Calculated properties

| Formula | Symmetry | Case | observed | Theory | Result |
|---|---|---|---|---|---|
| IrRhNi2Al4 | P4/mmm | Fe substituting for Ni, 1 in 8 | - | DFT (PBEsol) | lattice constant a 2.938 Å; lattice constant c 11.59 Å; mean distance from the doped site to its 8 nearest neighbours 2.481 Å; change in volume per atom -0.221 % |
| Pt2ZrS3Se3 | P3m1 | point defect Te_Se (site 2 of 3), 1 in 12 | - | r2SCAN+D3(BJ) | lattice constant a 3.669 Å; lattice constant c 16.70 Å; mean distance from the doped site to its 3 nearest neighbours 2.612 Å; change in volume per atom 1.344 % |
| Tl2O | R-3m | - | a = 3.516, c = 37.67 Å (trigonal) | r2SCAN+rVV10 | lattice constant a 3.504 Å; lattice constant c 38.20 Å |
| Sn7Ir3 | Im-3m | point defect Fe_Ir, 1 in 12 | - | DFT (r2SCAN) | lattice constant a 9.408 Å; mean distance from the doped site to its 9 nearest neighbours 2.724 Å; change in volume per atom -0.704 % |
| FeNaO2 | Pc | point defect Sn_Fe, 1 in 8 | - | hybrid DFT (HSE06) | lattice constant a 5.817 Å; lattice constant b 7.127 Å; lattice constant c 5.411 Å; mean distance from the doped site to its 4 nearest neighbours 2.039 Å; change in volume per atom 2.807 % |
| Pt2Si | P31m | point defect Sn_Pt (11-fold site), 1 in 18 | - | DFT (PBEsol) | lattice constant a 6.495 Å; lattice constant c 3.642 Å; change in volume per atom 2.483 % |
| In8IrLa2 | Cmmm | - | - | DFT (r2SCAN) | lattice constant a 6.679 Å; lattice constant b 6.706 Å; lattice constant c 12.40 Å |
| BaInSnH | P3m1 | Ga substituting for In, 16.7% Ga | - | hybrid DFT (HSE06) | lattice constant a 4.735 Å; lattice constant c 5.420 Å; mean distance from the doped site to its nearest neighbour 1.724 Å; change in volume per atom -1.633 % |
| InHgCl | I4/mmm | point defect Zn_In, 1 in 10 | - | r2SCAN+rVV10 | lattice constant a 4.315 Å; lattice constant c 17.38 Å; mean distance from the doped site to its 9 nearest neighbours 3.056 Å; change in volume per atom -1.947 % |
| AlScY2O6 | C2/m | point defect Cl_O (3-fold site), 1 in 36 | - | hybrid DFT (HSE06) | lattice constant a 9.404 Å; lattice constant b 5.382 Å; lattice constant c 5.428 Å; mean distance from the doped site to its 3 nearest neighbours 2.468 Å; change in volume per atom 2.285 % |
| Zr4PN2 | Cmcm | - | - | DFT (r2SCAN) | lattice constant a 3.398 Å; lattice constant b 10.86 Å; lattice constant c 11.40 Å |
| SbAsTe3 | Pnma | point defect Cl_Te (next to 1 As and 2 Sb), 1 in 24 | - | r2SCAN+D3(BJ) | lattice constant a 10.26 Å; lattice constant b 4.175 Å; lattice constant c 14.66 Å; mean distance from the doped site to its 3 nearest neighbours 2.886 Å; change in volume per atom -0.239 % |
| Cs3As2Cl9 | P-3m1 | point defect Ba_Cs (site 2 of 2), 1 in 6 | - | hybrid DFT (HSE06) | lattice constant a 7.817 Å; lattice constant c 9.060 Å; change in volume per atom 3.205 % |
| Sn2Sr3O7 | Cmcm | point defect Ag_Sr (8-fold site), 1 in 6 | - | DFT (r2SCAN) | lattice constant a 20.42 Å; lattice constant b 5.779 Å; lattice constant c 5.707 Å; mean distance from the doped site to its 8 nearest neighbours 2.691 Å; change in volume per atom -1.186 % |
| InTa5 | C2/m | - | - | DFT (r2SCAN) | lattice constant a 4.699 Å; lattice constant b 13.76 Å; lattice constant c 3.426 Å |
| SnCdCu2S2Se2 | C2 | point defect As_Se, 1 in 8 | - | DFT (r2SCAN) | lattice constant a 12.56 Å; lattice constant b 5.685 Å; lattice constant c 5.708 Å; mean distance from the doped site to its 4 nearest neighbours 2.474 Å; change in volume per atom -0.162 % |